The (110) surface of AgHS in Ama2 (8.6 Å film) was studied in LDA, where its electron affinity equals 3.8 eV.
A two-dimensional crystal of GeSb$_{2}$Te$_{4}$ in R3m, rhombohedral (2-layer-thick film) was studied in r2SCAN+rVV10 (remark: doubtful), where its electron affinity equals 5.2 eV.